Calculated properties

Within r2SCAN meta-GGA, Al2B3N5 (R3m, no. 160) (under biaxial strain of -0.75% in the (0001) plane) (remark: without LO-TO splitting) is found to have a highest zone-center phonon frequency of 1231 cm⁻¹.
Within r2SCAN+SOC, BaAgAl (P4/nmm, no. 129) (lattice fixed to that of BaAgSn) is found to have a density of states within about 0.2 eV of the Fermi level of 1.011 states/eV per atom.
Within HSE06 hybrid DFT, MgZrCuZn (F-43m, no. 216) is found to have a volume of 16.9 Å³ per atom.
Within DD-RSH-CAM, ordered In0.25Al0.75P (P-43m, no. 215) (lattice fixed to that of InAl3As4) is found to have a calculated smallest direct gap of 2.401 eV.
Ge3SeTe2 (P3m1, no. 156) was studied in DFT-LDA, where its lowest optical phonon at the zone centre (negative if imaginary) equals 65.08 cm⁻¹.
Ti2NiSi2 (P4/mbm) was studied in HSE06 hybrid DFT, where its calculated band gap equals 0.00 eV.
Within HSE06 hybrid DFT, Sr2AgSb (R-3m, no. 166) (remark: doubtful: the gap is so narrow that the bands may be inverted) is found to have a mean electron effective mass of 0.15 electron masses.
α-BaZrP2O8 (C2/m, no. 12) was studied in DFT (PBEsol) (remark: without LO-TO splitting), where its highest zone-center phonon frequency equals 1168 cm⁻¹.